Computed values

[DFT (PBEsol)] rock-salt HfN, Au atom occupying a Hf lattice site (AuHf), 1 out of 27: N(E) within ~0.4 eV of EF = 0.266 states/eV per atom
[DFT (PBEsol)] Nb2GaC MAX phase [P63/mmc], Au substituting for Nb, 25% Au: N(E) within ~0.4 eV of EF = 0.445 states/eV per atom
[DFT (r2SCAN)] orthorhombic Sn4Sb3Te [#65], neutral interstitial Sb (Sb_i), periodic cell with 32 atoms: N(E) within ~0.4 eV of EF = 0.414 states/eV per atom
[DFT (PBEsol)] tetragonal ZrCuGe [#139], Ga atom occupying a Ge lattice site (GaGe), doped with 25% gallium: N(E) within ~0.4 eV of EF = 0.450 states/eV per atom
[hybrid DFT (HSE06)] monoclinic MgRhZn [#6]: N(E) within ~0.4 eV of EF = 0.207 states/eV per atom
[r2SCAN+SOC] rhombohedral Y2GaTe [#166]: N(E) within ~0.4 eV of EF = 0.438 states/eV per atom
[DFT (LDA)] rhombohedral Ca3Mg7Zn2 [#166]: N(E) within ~0.4 eV of EF = 0.607 states/eV per atom
[DFT (LDA)] trigonal Nb4Mn6SiGe [#164]: N(E) within ~0.4 eV of EF = 1.175 states/eV per atom, spin polarization ratio near the Fermi energy = 39.97 %, maximum site-projected spin moment = 0.971 μB